With RPBE//r2SCAN+rVV10, we obtain for the reaction O-Hf(OMe)3* + H2O → O-Hf(OH)(OMe)2* + MeOH (co-reactant's ligand exchange; following O-H* + Hf(OMe)4 → O-Hf(OMe)3* + MeOH; the grafted Hf is bonded to one O and one OH of the surface) on α-cristobalite SiO2(101) surface with a single-silanol density of 4.9 nm⁻² (surface cell area 1.63 nm²) (remark: not checked against measurements) a pre-reaction adsorption energy, negative when bound of -0.36 eV, a reaction energy ΔE, separated reactants → separated products of -0.08 eV, a reaction energy ΔE, separated reactants → adsorbed products (before desorption) of -0.21 eV and a product desorption energy of 0.13 eV. Calculations on the etch step (*Si)SiHF2 + HF(g) → *SiH + SiHF3(g) (HF breaking the last Si-Si back bond) on Si(111) capped by a monolayer of H, one on each topmost Si (surface unit cell of 1.15 nm²) with ωB97M-V//r2SCAN+rVV10 (remark: not checked against measurements) yield a binding energy of the reactant on the surface before reaction (negative if bound) of -0.27 eV, an overall reaction energy, separated reactants to separated products of -1.44 eV, a reaction energy before product desorption, relative to the separated reactants of -1.60 eV and an E_des of the gaseous product of 0.17 eV. With rev-vdW-DF2//r2SCAN+rVV10, we obtain for the reaction Si2H6(g) → Si2H5* + H* (dissociative adsorption; Si2H5 goes to the Ge atom and H to the Si atom) at neighbouring atoms of two dimers in one row (bare Si and bare Ge) on clean Si(001)-2×1 (2.36 nm² cell) (remark: not checked against measurements) a pre-reaction adsorption energy, negative when bound of -0.58 eV.